First-principles data

the MoNbW$_4$(100) surface (No. 12) (t$_{film}$ = 15.5 Å) was studied in HSE, where its work function equals 4.27 eV.
Al$_4$Pt$_3$Rh (No. 229) was studied in SOGGA, where its average DOS within approximately ±0.4 eV of the Fermi level equals 0.454 states/eV per atom and its Γ-point frequency of the computational cell's topmost phonon branch equals 308.1 cm⁻¹.
Within PET-OMAD-S (machine-learned potential), TaWCN (P-6m2) is found to have a C44 of 197.8 GPa, a Poisson's ratio (Hill) of 0.245, an isotropic aggregate V$_P$ of 6.309 km s⁻¹, a transverse wave speed c$_T$ in a polycrystalline solid of 3.668 km s⁻¹ and a θ$_D$ from elastic constants of 552.4 K.
A Ca$_\text{i}^{0}$ center in ordered Ba$_{0.25}$Ca$_{0.75}$Al$_2$ (No. 8) (supercell size: 36 atoms, reference: pure elements) was studied in MACE-MPA-0 (machine-learned potential), where its defect formation energy equals 3.93 eV.
the Ni$_6$Se$_2$Sn(100) surface (No. 107) (t$_{film}$ = 3.6 Å) was studied in HSE (remark: doubtful: it includes the strain energy of another functional's geometry), where its surface energy γ equals 1.21 J/m².
Within r²SCAN, Bi$_2$LaSb$_2$ (No. 63) is found to have an average DOS within approximately ±0.2 eV of the Fermi level of 0.450 states/eV per atom.
BaInO$_5$Ta (No. 15) was studied in HSE12s, where its effective mass of electrons equals 0.48 m0.
A (0001) slab of Hf$_2$Se (~12 Å thick, outermost Hf replaced by Zr) was studied in LDA, where its work function equals 4.42 eV.
Be2H3BO5 (P1) was studied in MACE-MPA-0+D3(BJ) (machine-learned potential), where its V/N equals 8.2 A^3/atom.
Within rVV10, a nanosheet of S$_3$SeTaW (No. 8) (layer count 1) is found to have a cleavage energy of 0.48 J/m².
Within GAM, an In$_\text{Cd}$ center in CdFr$_2$Te$_2$ (No. 72) (1 out of 6) (remark: doubtful: the moment doesn't fit the electron count, so bands are partly filled on this k-mesh) is found to have a total magnetization of the cell of 0.889 μB and a maximum site-projected spin moment of 0.179 μB.
Hf$_5$MgN$_6$ (No. 12) was studied in PET-OMAD-S (machine-learned potential), where its V/N equals 11.2 A^3/atom.